Computed values

formula; symmetry; case; theory; remark; result; experimental value
beta-gallium(III) oxide; No. 12; -; revPBE+D3(BJ); -; calculated smallest direct gap 2.075 eV; smallest direct gap = 4.76 eV (β, monoclinic)
ordered Rb0.5Na0.5O; No. 59; -; WC; doubtful; hole mass (harmonic mean over directions) 3.930 m_e; -
Ag3Cd; No. 194; -; MACE-MPA-0 (machine-learned potential); -; formation energy -0.06 eV/atom; -
ordered Ga0.8Al0.2As; No. 8; neutral vacant As site (site 3 of 5), 30-atom cell, from the pure elements; PBE; doubtful: it includes the strain energy of another functional's geometry; formation energy 3.08 eV; -
vanadyl phosphate; No. 12; -; PBEsol; -; "lattice constant a 8.893 Å; lattice constant b 6.203 Å; lattice constant c 6.202 Å"; -
VNbO4(100); No. 119; 3.9 Å film; PBE; -; largest spin moment on one atom 1.668 μB; -
In2Ga4AsSb5; No. 6; Sn at the In position (next to 4 Sb), 1 in 4; PBEsol; -; "lattice constant a 7.575 Å; lattice constant b 4.392 Å; lattice constant c 10.76 Å; mean distance from the doped site to its 4 nearest neighbours 2.805 Å; change in volume per atom 1.015 %"; -
ordered GaAl0.25In0.75O3; No. 146; -; r2SCAN; doubtful: it includes the strain energy of another functional's geometry; energy of mixing from GaAlO3 and GaInO3 in the R-3 structure 27.78 meV/atom; -
MoReS3Se; No. 31; free-standing 2D crystal, 2 layers; PBE+D3(BJ); -; cleavage energy 0.61 J/m2; -
Co2ZrSi2(100); No. 139; 5.6 Å film; vdW-DF2; -; density of states within about 0.2 eV of the Fermi level 1.043 states/eV per atom; -
Bi2RuFeO6; No. 146; Si at the Bi position (site 2 of 2), 1 in 6; PBE; "not the ground state; doubtful"; substitution energy -1.44 eV; -
TaVP2(100); No. 44; 4.9 Å film; vdW-DF; -; work function 4.48 eV; -